Task: estimate the HSE result for the Sn_Bi defect in BGO (bismuth germanate).
Answer: (+/0) donor level above the valence band 2.24 eV, (+/0) donor level below the conduction band 2.72 eV, (0/−) acceptor level above the valence band 2.37 eV and (0/−) acceptor level below the conduction band 2.59 eV

Task: estimate the HSE result for Na on Hf's site in HfO2 in Pca21.
Answer: (−/3−) transition level above the valence band 1.50 eV and (−/3−) transition level below the conduction band 4.59 eV

Q: What does HSE give for La vacancy in LaAlO3 in Cmcm (site 4a at 0 0 0)?
A: The (−/2−) double acceptor level above the valence band is 1.70 eV, the (−/2−) double acceptor level below the conduction band is 4.38 eV, the (2−/3−) triple acceptor level above the valence band is 1.74 eV and the (2−/3−) triple acceptor level below the conduction band is 4.34 eV.

Q: What does r2SCAN+rVV10 with HSE06 band edges give for the Vac_O defect in C18H6F6N2O4 in P21/c (4e site (0.18, 0.66, 0.31))?
A: The (0/−) acceptor level above the valence band is 2.66 eV and the (0/−) acceptor level below the conduction band is 0.74 eV.